Calculated properties

Crystal  Symmetry  System  Method  Electron affinity [eV]
Sn3PtS8  P2/m  sheet, 1 layer  MS-PBEl  4.51
AcFI2  -  Br_{I} in a sheet, on 1 of 18 sublattice sites  HISS  2.93
Ni2Ge3O8  C2/m, monoclinic  (1 1 0) slab, 9.8 Å thick  HSE03  4.24
LiSnS2  R-3m, rhombohedral  (10-10) slab, 8.7 Å thick  PBEsol  4.56
SnSTe  Imma  (110) surface, 5.5 Å film  HSE06  4.34
SnAu2F8  P-1, triclinic  isolated sheet, layer count 1  OFR2  7.03
Hg3STe2  Imm2, orthorhombic  (0 1 0) slab, 13.4 Å thick  r2SCAN+rVV10  4.74
SnAt2  -  Al_{Sn} in a sheet, on 1 of 12 sublattice sites  HISS  3.90